CuRbI₄ [P4₂/m, No. 84] by DFT-r2SCAN => net magnetization 0.00 μ_B/atom
MnRu₂Ge [Cmcm, No. 63] by DFT-r2SCAN => D_calc 10.20 g/cm3, decomposition energy (negative if stable) 50 meV per atom, cohesive energy E_c 5.23 eV per atom, total density of states (TDOS) at E_F 0.45 per eV per atom
Nb₇Ti₂Se [C2/m, No. 12] by DFT-r2SCAN => largest local moment 0.40 Bohr magnetons, saturation magnetic polarisation J_s 0.05 T, absolute DOS spin polarization at E_F 4 %, E(lowest non-FM order) − E(FM) 2 meV per magnetic atom
YI3 [R-3] by HSE06+D3 => E_f -1.61 eV per atom; vs measured: formation enthalpy = -598 kJ/mol (298 K)
MnK₂P₂O₇ [P1, No. 1] by r²SCAN+U => atomic volume 15.7 Å³/atom
K2NaCu3P2 [R3m] by HSEsol => E_f -0.39 eV per atom
LiCd13Ti6Cl38 [P1] by r²SCAN+U+rVV10 (remark: the magnetic order is undecided) => largest local moment 1.56 Bohr magnetons, saturation magnetic polarisation J_s 0.01 T
Pb2CdF6 [Immm] by PBE0 => net magnetization 0.00 μ_B/atom
BaC₂N₂ [P4₂/nmc, No. 137] by DFT-r2SCAN => atomic volume 21.6 Å³/atom
CdCu₅BaP₂ [P4/mmm, No. 123] by DFT-r2SCAN => atomic volume 16.9 Å³/atom
SmRhTe [F-43m] by DFT-PBE => E_f -1.09 eV per atom
TiHg₂Se₂ [P3̄m1, No. 164] by r²SCAN+rVV10 => atomic volume 24.2 Å³/atom
YRuP [P4/nmm] by DFT-r2SCAN => calculated energy band gap 0.00 eV
Co₂SeCl₂ [I4̄m2, No. 119] by a test of r²SCAN's magnetic order (no splitting calculated) => HSE06 mean altermagnetic band splitting 0.000 eV
Th₂YSiN₅ [Pna2₁, No. 33], gap: G0W0, wavelength: 589, thickness: 500 by r²SCAN with independent particles and G0W0's gap, where absorption reaches 1 per μm => E(α = 1 μm⁻¹) 3.16 eV
CrRb₂O₃ [C2/m, No. 12] by r²SCAN+U => D_calc 3.89 g/cm3, decomposition energy (negative if stable) 26 meV per atom